First-principles data

Formula	Symmetry	System	Method	Remark	Result
NbP2Se7	Pmc21	-	r²SCAN+rVV10	-	mass per unit volume 4.47 g/cm^3; energy relative to competing phases -6 meV/atom; cohesive energy 3.64 eV per atom
orthorhombic NaNiRuO₄	Pmc2₁, #26	-	r²SCAN+U	-	magnetic moment 0.14 μB/atom
orthorhombic ordered Co₂Ge₀.₅Si₀.₅	Pbam, #55	-	PBEsol	-	mass per unit volume 8.70 g/cm^3; energy relative to competing phases 38 meV/atom; density of states at the Fermi level 0.84 per eV per atom
triclinic MgPtMoO₆	P1̄, #2	-	r2SCAN	-	magnetic moment 0.00 μB/atom
Fe2RuAl3	P4/mmm	no spin	r2SCAN	-	formation energy from the elements -0.27 eV per atom
tetragonal Mn₅As₂Te₂	P4̄m2, #115	-	r²SCAN+rVV10	-	G-modulus 19 GPa; E 47 GPa
orthorhombic ScRh₃Ge	Pnma, #62	-	r2SCAN	-	mass per unit volume 9.28 g/cm^3; cohesive energy 5.56 eV per atom; density of states at the Fermi level 0.58 per eV per atom
ScZnIn	F-43m	-	SCAN	-	mass per unit volume 5.96 g/cm^3; density of states at the Fermi level 0.22 per eV per atom
monoclinic Cs₂Au₂HgBi₂	C2/m, #12	-	HSE06	-	theoretical VBM–CBM gap 1.76 eV
tetragonal CeFeInCl₆	P4₂nm, #102	-	a test of r²SCAN+U's magnetic order (no splitting calculated)	not an altermagnet, but too close in energy to one to be ranked	HSE06 mean altermagnetic band splitting 0.000 eV
BaMgSn2Se6	C2/c	-	PET-MAD, harmonic, on a structure that the potential relaxed and DFT didn't	-	MLIP-predicted lowest ω_opt(Γ) (< 0 if imaginary) 33 cm^-1; ML-potential frequency of the top Gamma-point phonon excluding the LO shift 261 cm^-1; lowest vibrational wavenumber among modes that double the unit cell (machine-learned force field, negative when imaginary) 26 cm^-1; wavenumber of the largest imaginary mode from a machine-learned force field (written as negative, 0 if absent) 0 cm^-1; upper limit of the phonon spectrum predicted by an ML potential 275 cm^-1; mean phonon frequency ⟨ω⟩ (MLIP) 132 cm^-1
cubic Sc₆Ga₂O	Fm3̄m, #225	-	PBEsol	-	theoretical VBM–CBM gap 0.00 eV
tetragonal Cs₃MnI₅	I4/mcm, #140	-	r²SCAN+U+rVV10	-	theoretical VBM–CBM gap 3.51 eV
CaCdSe2	R-3m	-	r2SCAN	-	theoretical VBM–CBM gap 2.23 eV
tetragonal HfNb₂S₂	I4mm, #107	-	MS2	-	mass per unit volume 7.97 g/cm^3; density of states at the Fermi level 0.29 per eV per atom
rhombohedral NaFe₃Pt₂O₉	R3̄c, #167	-	r²SCAN+U	-	energy lowering from the trial's own spin structure to the most stable one found, whether collinear or non-collinear 17.6 meV per magnetic atom; energy gain of noncollinear order at fixed geometry 20.0 meV per magnetic atom; ∠(Si, Sj) for the closest spins that are neither parallel nor antiparallel 120 deg; energy lowering from the most stable collinear to a non-collinear spin structure 17.6 meV per magnetic atom; E(lowest coplanar or collinear) − E(noncoplanar) 0.0 meV per magnetic atom; ΔE = E(FM) − E(lowest order, noncollinear included) 244 meV per magnetic atom